{"formula": "dissociation of adsorbed CH₂CHCHCH₂O into adsorbed CH₂CHCHCH₂ and O on Rh(211)", "xc": "r²SCAN+rVV10//rev-vdW-DF2", "remark": "the same calculation in rev-vdW-DF2 missed its lab check; the slab's lower magnetic state isn't used", "ETS − EIS, with the adsorbed reactant as initial state [eV]": 0.86}
{"formula": "surface reaction Cp_ad → cyclo[CCHCHCHCH]_ad + H_ad on NiAl(110) terminated by Al and Ni", "xc": "RPBE//rev-vdW-DF2", "remark": "the barrier may be too low, as DFT didn't follow the whole path", "ETS − EIS, with the adsorbed reactant as initial state [eV]": 0.89}
{"formula": "the reaction cyclo[CCCHCHCH]* → CCHCHCHC* on Al-terminated Al3Ta(110)", "xc": "rev-vdW-DF2", "remark": "this method missed its lab check", "ETS − EIS, with the adsorbed reactant as initial state [eV]": 0.77}
{"formula": "dissociation of adsorbed RuO(CH₂CHCHCH₂) into adsorbed Ru(CH₂CHCHCH₂) and O on Ru(101̄1)", "xc": "r²SCAN+rVV10//rev-vdW-DF2", "remark": "the same calculation in rev-vdW-DF2 missed its lab check", "ETS − EIS, with the adsorbed reactant as initial state [eV]": 0.36}
{"formula": "dissociation of adsorbed MoCl₃ into adsorbed MoCl₂ and Cl on Mo(111)", "xc": "RPBE//rev-vdW-DF2", "ETS − EIS, with the adsorbed reactant as initial state [eV]": 0.18}
{"formula": "the reaction Ti(NH2)Cl2* → Ti(HCl)(NH)Cl* on N/Ti-terminated TiN(100)", "xc": "RPBE//rev-vdW-DF2", "ETS − EIS, with the adsorbed reactant as initial state [eV]": 2.35}
{"formula": "the reaction CH3CH* → CH2CH* + H* on Ni/Si-terminated NiSi(010) (axes b < a < c)", "xc": "rev-vdW-DF2", "remark": "this method missed its lab check; the barrier may be too low, as DFT didn't follow the whole path", "ETS − EIS, with the adsorbed reactant as initial state [eV]": 1.09}
{"formula": "dissociation of adsorbed AlH₃ into adsorbed AlH₂ and H on the Al/Sc-terminated Al₃Sc(111) surface", "xc": "RPBE//rev-vdW-DF2", "remark": "the top lies below the separated reactants or products", "ETS − EIS, with the adsorbed reactant as initial state [eV]": -0.01, "saddle-point energy with respect to the gaseous reactant [eV]": -1.43}